First-principles data

## thermally activated (plasma-free) ALD of Al3Sc on Al3Sc(111) exposing both Al and Sc, exposures in the order ScI3, Al(CH3)3, H2, doses: 10 Pa for 2 s then 100 Pa for 10 s then 100 Pa for 10 s, with 5 s purges
a mean-field microkinetic model on r2SCAN+rVV10//rev-vdW-DF2 (worse than guessing on published processes) results
remark: this model missed its lab check; saturation is unsure, as dense layers rebuild the surface; the cycles deposit an excess of the co-reactant's metal, off the film's composition, with solid C favoured; the co-reactant alone keeps depositing its own metal
net Al GPC at 400 °C: 45 atoms/nm²
net Sc GPC at 400 °C: 0.27 atoms/nm²

## thermal ALD process for NiAl with NiCl2 as the first precursor and Al(CH3)3 as the second reactant on Al- and Ni-co-terminated NiAl(110), doses: 10 Pa for 2 s then 100 Pa for 10 s, with 5 s purges
a mean-field microkinetic model on optB88-vdW//rev-vdW-DF2 (worse than guessing on published processes) results
remark: this model missed its lab check; growth from the precursor alone may be false; saturation is unsure, as dense layers rebuild the surface; self-limited growth, off the film's composition, with solid C favoured; not yet steady
net Al GPC at 100 °C: 0.00 atoms/nm²
net Ni GPC at 100 °C: 0.25 atoms/nm²

## CoAl-on-CoAl(110) atomic layer deposition (thermal, Al/Co-terminated substrate, Co(C5H7O2)3 → Al(CH3)2Cl → H2), doses: 10 Pa for 2 s then 100 Pa for 10 s then 100 Pa for 10 s, with 5 s purges, acac: acetylacetonate
a mean-field microkinetic model on RPBE//rev-vdW-DF2 (worse than guessing on published processes) results
remark: this model missed its lab check; the model has no sink for the precursor's carbon, so any that stays limits growth; no growth of CoAl, with solid C favoured; that may be false, as this functional puts deposition too far uphill
net Al GPC at 100 °C: 0.00 atoms/nm²
net Co GPC at 100 °C: 0.00 atoms/nm²
net Al GPC at 200 °C: 0.00 atoms/nm²
net Co GPC at 200 °C: 0.00 atoms/nm²

## thermal ALD of RhAl on Al/Rh-terminated RhAl(110) from [RhCl(CO)2]2, then AlH(CH3)2, doses: 10 Pa for 2 s then 100 Pa for 10 s, with 5 s purges
a mean-field microkinetic model on optB88-vdW//rev-vdW-DF2 (worse than guessing on published processes) results
remark: this model missed its lab check; growth from the precursor alone may be false; the model has no sink for the precursor's carbon, so any that stays limits growth; growth, with solid C favoured; the co-reactant alone keeps depositing its own metal; the cycles swing, perhaps falsely, and their mean is taken
net Al GPC at 300 °C: 26 atoms/nm²
net Rh GPC at 300 °C: 26 atoms/nm²